DFT results

Calculations on face-centered cubic Ni with PBE yield a net moment of 0.65 μB per atom. As measured, Ni (Fm-3m) has a saturation moment per atom of 0.61 μB (fcc, 0 K).

Calculations on FeMnPdNi in Pmmm, no. 47 (+2% uniaxial strain along [010], other dimensions held) with PBE yield a net moment of 1.89 μB per atom.

With PBE+U, we obtain for LiCoV3O8 in C2/m a net moment of 0.39 μB per atom.

With LDA+U, we obtain for MnPS$_3$ in C2/m, no. 12 (+2.25% uniaxial strain along [010], other dimensions held) a net moment of 0.00 μB per atom.